rev-vdW-DF2 gives SiH4 on Ni-terminated δ-Ni2Si(100) (b < a < c setting) with 5.7 CO nm⁻² preadsorbed (1.05 nm² of surface per periodic cell) (remark: the layer rearranges into a higher form than its reference, and a lower one may exist; it may split as it lands) a closest Si(ads)–Ni(surf) contact of 2.27 angstrom, a closest H(ads)–Ni(surf) contact of 1.56 angstrom and a longest Si-H bond length in the adsorbate of 1.76 angstrom.